{"compound": "Ta2Fe3Pt4", "space_group": "C2/m", "method": "r²SCAN", "electronic density of states at the Fermi level N(EF) [per eV per atom]": 0.52}
{"compound": "Ba2PtZn3Ge4", "space_group": "P-4m2", "method": "r²SCAN", "electronic density of states at the Fermi level N(EF) [per eV per atom]": 0.34}
{"compound": "tetragonal Nb8Pt", "space_group": "I4/mmm", "method": "r²SCAN", "electronic density of states at the Fermi level N(EF) [per eV per atom]": 0.78}
{"compound": "tetragonal YPtGa5", "space_group": "P4/mmm", "method": "r²SCAN", "electronic density of states at the Fermi level N(EF) [per eV per atom]": 0.34}